Simulation summary

Compound  System  Functional  Remark  Result
amorphous indium gallium zinc oxide with an atomic ratio of In:Ga:Zn = 3:1:2  O atom (bonded to 3 In and 1 Zn; 3.78 Å from the defect) at an O vacancy (charge 0; the missing O was bonded to 3 In and 1 Ga; nearest metals In at 1.9 Å, In at 2.1 Å, In at 2.3 Å, Ga at 2.9 Å and Zn at 3.3 Å)  LAK on r²SCAN geometries  such values missed their lab check; a learned potential made the glass  ¹⁷O NMR quadrupolar coupling parameter C_Q 3.10 MHz
indium zinc oxide (amorphous, 2 In per 1 Zn)  O atom (neighbours Zn at 1.94 Å (which has 4 O), In at 2.05 Å (4 O), In at 2.10 Å (5 O); 3.28 Å from the defect) at an O vacancy holding one H (charge +1; as H on metal; the missing O was bonded to 1 In and 2 Zn; nearest metals Zn at 1.9 Å, In at 1.9 Å, Zn at 2.4 Å, In at 3.4 Å and In at 3.5 Å)  LAK on r²SCAN geometries  such values missed their lab check; a learned potential made the glass; the sign means little, as η is near 1  ¹⁷O NMR quadrupolar coupling parameter C_Q -3.02 MHz; quadrupolar asymmetry parameter η_Q 0.98
amorphous In-Zn oxide (In:Zn = 5:1)  O atom (bonded to 2 In and 1 Zn; 1.56 Å from the defect) at interstitial H (charge -1; as a hydroxyl; nearest metals Zn at 2.3 Å, Zn at 2.6 Å, In at 2.7 Å, In at 2.7 Å and In at 3.0 Å)  r2SCAN meta-GGA  such values missed their lab check; a learned potential made the glass; it may ionize in a larger cell; metals trap two of the electrons, and in HSE06 such forms are almost never as stable as charge +1; includes a lasting rearrangement of the glass; the sign means little, as η is near 1  ¹⁷O NMR quadrupolar coupling parameter C_Q 3.50 MHz; quadrupolar asymmetry parameter η_Q 0.98
amorphous indium gallium zinc oxide with an atomic ratio of In:Ga:Zn = 1:4:1  O atom (bonded to 1 In and 2 Ga; 3.94 Å from the defect) at interstitial H (charge +1; as a hydroxyl; nearest metals Zn at 2.4 Å, Ga at 2.5 Å, Ga at 2.5 Å, In at 2.7 Å and In at 2.8 Å)  HSE06 on r²SCAN geometries  such values missed their lab check; a learned potential made the glass  ¹⁷O NMR quadrupolar coupling parameter C_Q 6.46 MHz
amorphous indium gallium zinc oxide with an atomic ratio of In:Ga:Zn = 1:3:6  O atom (bonded to 2 Ga and 1 Zn at 1.85 to 2.02 Å) (the higher in coupling of 2 such), pristine, quenched model 5  HSE06 on r²SCAN geometries  such values missed their lab check; a learned potential made the glass  ¹⁷O NMR quadrupolar coupling parameter C_Q 5.28 MHz
gallium zinc oxide (amorphous, 1 Ga per 2 Zn)  O atom (bonded to 2 Ga and 1 Zn; 2.88 Å from the defect) at an O vacancy (charge 0; the missing O was bonded to 3 Ga and 1 Zn; nearest metals Ga at 1.6 Å, Ga at 1.7 Å, Ga at 2.1 Å, Zn at 2.4 Å and Ga at 3.1 Å)  r2SCAN meta-GGA  such values missed their lab check; a learned potential made the glass  ¹⁷O NMR quadrupolar coupling parameter C_Q 5.54 MHz; quadrupolar asymmetry parameter η_Q 0.38
a-InGaZnO4 cooled at a rate of 3 × 10¹² K/s  O atom (bonded to 1 In and 3 Zn; to 2 In and 1 Zn without the defect; 2.15 Å from the defect) at an O vacancy with one H 3.6 Å away (charge -1; as H on metal; the missing O was bonded to 2 In and 1 Zn; the metals nearest to the vacant site are Zn at 1.4 Å, Ga at 1.5 Å, In at 2.4 Å, Zn at 2.9 Å and Zn at 3.5 Å)  HSE06 on r²SCAN geometries  such values missed their lab check; a learned potential made the glass; metals trap two of the electrons, and in HSE06 such forms are almost never as stable as charge +1  ¹⁷O NMR quadrupolar coupling parameter C_Q -5.26 MHz
amorphous indium gallium zinc oxide with an atomic ratio of In:Ga:Zn = 2:3:1  O atom (bonded to 2 In and 1 Ga at 1.84 to 2.21 Å), pristine, quenched model 6  r2SCAN meta-GGA  such values missed their lab check; a learned potential made the glass  ¹⁷O NMR quadrupolar coupling parameter C_Q 5.59 MHz; quadrupolar asymmetry parameter η_Q 0.58
indium gallium oxide (amorphous, 1 In per 5 Ga)  O atom (bonded to 3 Ga; 2.77 Å from the defect) at an O vacancy holding two H (charge +2; as one H on metal and a hydroxyl; the missing O was bonded to 1 In and 2 Ga; nearest metals Ga at 1.8 Å, Ga at 1.9 Å, In at 2.5 Å, Ga at 3.2 Å and Ga at 3.6 Å)  LAK on r²SCAN geometries  such values missed their lab check; a learned potential made the glass  ¹⁷O NMR quadrupolar coupling parameter C_Q 5.25 MHz
indium gallium oxide (amorphous, 1 In per 1 Ga)  O atom (bonded to 2 In and 1 Ga; to 3 In and 1 Ga without the defect; 2.87 Å from the defect) at an O vacancy with one H 3.3 Å away (charge -1; as H on metal; the missing O was bonded to 1 In and 2 Ga; the metals nearest to the vacant site are In at 1.5 Å, Ga at 1.7 Å, Ga at 2.7 Å, Ga at 3.5 Å and In at 3.7 Å)  LAK on r²SCAN geometries  such values missed their lab check; a learned potential made the glass; metals trap two of the electrons, and in HSE06 such forms are almost never as stable as charge +1  ¹⁷O NMR quadrupolar coupling parameter C_Q 3.92 MHz
amorphous indium gallium zinc oxide with an atomic ratio of In:Ga:Zn = 1:2:1  O atom (of a hydroxyl; neighbours In at 2.16 Å (which has 5 O), In at 2.24 Å (5 O), In at 2.65 Å (5 O); H at 0.974 Å; 0.97 Å from the defect) at an O vacancy holding two H (charge +2; as one H on metal and a hydroxyl; the missing O was bonded to 2 In, 1 Ga and 1 Zn; nearest metals Zn at 2.0 Å, In at 2.2 Å, In at 2.3 Å, Ga at 2.5 Å and In at 3.4 Å)  LAK on r²SCAN geometries  such values missed their lab check; a learned potential made the glass  ¹⁷O NMR quadrupolar coupling parameter C_Q -6.13 MHz; quadrupolar asymmetry parameter η_Q 0.69
indium gallium oxide (amorphous, 1 In per 2 Ga)  O atom (bonded to 1 In and 2 Ga; 3.44 Å from the defect) at an O vacancy (charge 0; the missing O was bonded to 2 In and 1 Ga; nearest metals In at 1.6 Å, Ga at 1.8 Å, In at 2.7 Å, Ga at 3.0 Å and Ga at 3.3 Å)  LAK on r²SCAN geometries  such values missed their lab check; a learned potential made the glass  ¹⁷O NMR quadrupolar coupling parameter C_Q 5.10 MHz
amorphous Ga-Zn oxide (Ga:Zn = 5:1)  O atom (bonded to 3 Ga at 1.87 to 2.02 Å), defect-free, quenched sample 8  r2SCAN meta-GGA  such values missed their lab check; a learned potential made the glass  ¹⁷O NMR quadrupolar coupling parameter C_Q 6.40 MHz; quadrupolar asymmetry parameter η_Q 0.21
amorphous indium gallium zinc oxide with an atomic ratio of In:Ga:Zn = 1:3:2  O atom (bonded to 3 Ga at 1.83 to 2.00 Å), pristine, quenched model 6  r2SCAN meta-GGA  such values missed their lab check; a learned potential made the glass  ¹⁷O NMR quadrupolar coupling parameter C_Q 3.80 MHz; quadrupolar asymmetry parameter η_Q 0.83
amorphous indium gallium zinc oxide with an atomic ratio of In:Ga:Zn = 1:1:2  O atom (bonded to 3 In and 1 Zn; 2.86 Å from the defect) at an O vacancy (charge +2; the missing O was bonded to 2 In and 2 Zn; nearest metals Zn at 1.8 Å, In at 2.3 Å, In at 2.3 Å, Zn at 2.8 Å and Ga at 3.3 Å)  HSE06 on r²SCAN geometries  such values missed their lab check; a learned potential made the glass  ¹⁷O NMR quadrupolar coupling parameter C_Q -2.39 MHz
amorphous In-Ga oxide (In:Ga = 3:1)  O atom (bonded to 4 In at 2.14 to 2.32 Å), defect-free, quenched sample 8  HSE06 on r²SCAN geometries  such values missed their lab check; a learned potential made the glass  ¹⁷O NMR quadrupolar coupling parameter C_Q -1.38 MHz
amorphous Ga-Zn oxide (Ga:Zn = 1:5)  O atom (bonded to 4 Zn; 2.71 Å from the defect) at an O vacancy with one H 2.1 Å away (charge -1; as H on metal; the missing O was bonded to 1 Ga and 2 Zn; the metals nearest to the vacant site are Ga at 1.4 Å, Zn at 1.7 Å, Zn at 1.7 Å, Zn at 2.9 Å and Ga at 3.2 Å)  LAK on r²SCAN geometries  such values missed their lab check; a learned potential made the glass; metals trap two of the electrons, and in HSE06 such forms are almost never as stable as charge +1  ¹⁷O NMR quadrupolar coupling parameter C_Q 1.36 MHz
amorphous In-Ga-Zn oxide (In:Ga:Zn = 5:1:6)  O atom (bonded to 4 Zn; 3.61 Å from the defect) at interstitial H (charge -1; as H on metal; nearest metals Zn at 1.7 Å, In at 1.9 Å, Zn at 2.2 Å, Zn at 3.3 Å and Zn at 3.3 Å)  r2SCAN meta-GGA  such values missed their lab check; a learned potential made the glass; usually not the lowest form at this charge; the sign means little, as η is near 1  ¹⁷O NMR quadrupolar coupling parameter C_Q 1.38 MHz; quadrupolar asymmetry parameter η_Q 0.92
amorphous In-Zn oxide (In:Zn = 1:1)  O atom (bonded to 3 In and 1 Zn; 2.92 Å from the defect) at an O vacancy with one H 4.6 Å away (charge -1; as H on metal; the missing O was bonded to 3 In and 1 Zn; the metals nearest to the vacant site are In at 1.7 Å, In at 2.3 Å, In at 2.5 Å, In at 2.5 Å and Zn at 3.5 Å)  r2SCAN meta-GGA  such values missed their lab check; a learned potential made the glass; it may ionize in a larger cell; metals trap two of the electrons, and in HSE06 such forms are almost never as stable as charge +1; the sign means little, as η is near 1  ¹⁷O NMR quadrupolar coupling parameter C_Q -2.68 MHz; quadrupolar asymmetry parameter η_Q 0.98
amorphous indium gallium zinc oxide with an atomic ratio of In:Ga:Zn = 3:2:1  O atom (bonded to 2 In and 2 Ga at 1.84 to 2.51 Å), pristine, quenched model 4  HSE06 on r²SCAN geometries  such values missed their lab check; a learned potential made the glass; the sign means little, as η is near 1  ¹⁷O NMR quadrupolar coupling parameter C_Q -3.36 MHz
gallium zinc oxide (amorphous, 1 Ga per 1 Zn)  O atom (bonded to 1 Ga and 2 Zn; 3.17 Å from the defect) at an O vacancy (charge +2; the missing O was bonded to 4 Zn; nearest metals Zn at 1.8 Å, Zn at 2.1 Å, Zn at 2.4 Å, Zn at 2.5 Å and Ga at 3.0 Å)  r2SCAN meta-GGA  such values missed their lab check; a learned potential made the glass  ¹⁷O NMR quadrupolar coupling parameter C_Q 4.75 MHz; quadrupolar asymmetry parameter η_Q 0.48
gallium zinc oxide (amorphous, 2 Ga per 1 Zn)  O atom (of a hydroxyl; neighbours Ga at 1.86 Å (which has 4 O), Ga at 2.00 Å (5 O); H at 0.979 Å; 0.98 Å from the defect) at interstitial H (charge -1; as a hydroxyl; nearest metals Ga at 2.4 Å, Ga at 2.6 Å, Ga at 2.9 Å, Zn at 3.0 Å and Ga at 3.1 Å)  HSE06 on r²SCAN geometries  such values missed their lab check; a learned potential made the glass; metals trap two of the electrons  ¹⁷O NMR quadrupolar coupling parameter C_Q 7.72 MHz; quadrupolar asymmetry parameter η_Q 0.61
indium gallium oxide (amorphous, 2 In per 1 Ga)  O atom (bonded to 2 In and 1 Ga; 3.81 Å from the defect) at interstitial H (charge -1; as a hydroxyl; nearest metals In at 2.8 Å, In at 2.9 Å, Ga at 2.9 Å, In at 3.0 Å and In at 3.1 Å)  LAK on r²SCAN geometries  such values missed their lab check; a learned potential made the glass; metals trap two of the electrons, and in HSE06 such forms are almost never as stable as charge +1; includes a lasting rearrangement of the glass  ¹⁷O NMR quadrupolar coupling parameter C_Q 3.78 MHz
indium zinc oxide (amorphous, 1 In per 2 Zn)  O atom (bonded to 4 Zn; 3.17 Å from the defect) at interstitial H (charge +1; as a hydroxyl; nearest metals Zn at 2.5 Å, Zn at 2.6 Å, Zn at 2.6 Å, Zn at 2.7 Å and Zn at 2.9 Å)  LAK on r²SCAN geometries  such values missed their lab check; a learned potential made the glass  ¹⁷O NMR quadrupolar coupling parameter C_Q 2.03 MHz
amorphous indium gallium zinc oxide with an atomic ratio of In:Ga:Zn = 2:1:2  O atom (bonded to 2 In and 2 Zn; 3.55 Å from the defect) at an O vacancy with one H 2.1 Å away (charge -1; as H on metal; the missing O was bonded to 3 In and 1 Zn; the metals nearest to the vacant site are Zn at 1.7 Å, In at 1.7 Å, In at 2.1 Å, In at 2.6 Å and Zn at 3.6 Å)  HSE06 on r²SCAN geometries  such values missed their lab check; a learned potential made the glass; it may ionize in a larger cell; metals trap two of the electrons, and in HSE06 such forms are almost never as stable as charge +1  ¹⁷O NMR quadrupolar coupling parameter C_Q 1.54 MHz
indium zinc oxide (amorphous, 1 In per 5 Zn)  O atom (bonded to 3 In; 3.70 Å from the defect) at two interstitial H from a split H2 (charge 0; as one H on metal and a hydroxyl; the metals nearest to either H are Zn at 1.6 Å, Zn at 2.4 Å, Zn at 2.5 Å, In at 2.6 Å and In at 2.7 Å)  r2SCAN meta-GGA  such values missed their lab check; a learned potential made the glass; includes a lasting rearrangement of the glass  ¹⁷O NMR quadrupolar coupling parameter C_Q 3.52 MHz; quadrupolar asymmetry parameter η_Q 0.25
amorphous indium gallium zinc oxide with an atomic ratio of In:Ga:Zn = 2:1:3  O atom (bonded to 1 In, 1 Ga and 2 Zn; 3.15 Å from the defect) at an O vacancy (charge +2; the missing O was bonded to 3 In and 1 Zn; nearest metals In at 2.2 Å, Zn at 2.4 Å, In at 2.4 Å, In at 2.5 Å and Zn at 2.8 Å)  LAK on r²SCAN geometries  such values missed their lab check; a learned potential made the glass  ¹⁷O NMR quadrupolar coupling parameter C_Q 2.91 MHz
amorphous indium gallium zinc oxide with an atomic ratio of In:Ga:Zn = 3:1:1  O atom (bonded to 4 In; 2.98 Å from the defect) at interstitial H (charge -1; as a hydroxyl; nearest metals Zn at 2.5 Å, In at 2.6 Å, In at 2.6 Å, Ga at 2.6 Å and In at 2.9 Å)  r2SCAN meta-GGA  such values missed their lab check; a learned potential made the glass; metals trap two of the electrons, and in HSE06 such forms are almost never as stable as charge +1; includes a lasting rearrangement of the glass  ¹⁷O NMR quadrupolar coupling parameter C_Q 2.00 MHz; quadrupolar asymmetry parameter η_Q 0.26
In2O3 in the amorphous state  O atom (bonded to 4 In; 3.40 Å from the defect) at interstitial H (charge +1; as a hydroxyl; nearest metals In at 2.5 Å, In at 2.6 Å, In at 2.6 Å, In at 3.0 Å and In at 3.4 Å)  HSE06 on r²SCAN geometries  such values missed their lab check; a learned potential made the glass  ¹⁷O NMR quadrupolar coupling parameter C_Q 5.77 MHz
amorphous indium gallium zinc oxide with an atomic ratio of In:Ga:Zn = 4:1:1  O atom (bonded to 3 In at 2.08 to 2.14 Å), pristine, quenched model 5  r2SCAN meta-GGA  such values missed their lab check; a learned potential made the glass  ¹⁷O NMR quadrupolar coupling parameter C_Q 4.16 MHz; quadrupolar asymmetry parameter η_Q 0.26
amorphous Ga2O3  O atom (bonded to 3 Ga at 1.84 to 1.94 Å) (the highest in coupling of 3 such), defect-free, quenched sample 5  r2SCAN meta-GGA  such values missed their lab check; a learned potential made the glass  ¹⁷O NMR quadrupolar coupling parameter C_Q 4.41 MHz; quadrupolar asymmetry parameter η_Q 0.42